[MACE-MPA-0 (machine-learned potential)] ordered Sn0.5Si0.5O2 [No. 9] (remark: doubtful: it relaxed to a cell whose proportions differ from the given one's by over 8%): E_form = -2.21 eV atom⁻¹
[r2SCAN] molybdenum disulphide, 2D sheet: minimum optical phonon frequency ω_min at the Γ point (imaginary modes negative) = 280.9 cm-1
[r2SCAN+D4] Hg2PI [R3m] (remark: doubtful): average DOS within approximately ±0.2 eV of the Fermi level = 0.041 states/eV per atom
[PET-OMAD-S (machine-learned potential)] zinc-blende Si0.5Ge0.5, -2.25% biaxial strain in the (001) plane: minimum optical phonon frequency ω_min at the Γ point (imaginary modes negative) = 411.8 cm-1
[PBEsol] ScAu2 [I4/mmm]: D_calc = 13.63 g cm⁻³, mean nearest-neighbour distance = 2.850 Å, unit-cell parameter a = 3.508 Å, c lattice constant = 8.691 Å, average distance from the Au site to its 14 nearest neighbors = 3.060 Å [observed: a = 3.508, c = 8.725 Å (MoSi2 type)]
[HSE06@PBE] CsTlBrF2 [Imm2], +2% uniaxial strain along [001] (remark: doubtful: the step to a band edge, which was taken from another method's bands, may not hold here): theoretical bandgap = 3.35 eV
[PBEsol+D3(BJ)] B2Cu2O6Sr [No. 140] (remark: not the ground state; doubtful: it includes the strain energy of another functional's geometry): E_form = -1.90 eV atom⁻¹
[PET-OMAD-S (machine-learned potential)] ordered Hf0.5Ti0.5STe0.25Se0.75, 2D sheet, +1.5% uniaxial strain along a shortest lattice vector, other dimensions held: E_strain = 1.527 meV atom⁻¹, 2D uniaxial stress σ (positive in tension) = 0.894 N/m
[PBE] Ta2MoLi [Fm-3m]: E_form = 0.21 eV atom⁻¹
[LDA] SSbScTe2, 2D sheet (remark: without LO-TO splitting): highest-frequency Γ mode without LO–TO splitting = 263 cm-1
[B3LYP] Sc5In2N7 [C2/m]: theoretical min. direct gap = 2.375 eV
[PBE+D3] ordered InSe0.5S0.5 [No. 160], at 6 GPa: theoretical min. direct gap = 0.718 eV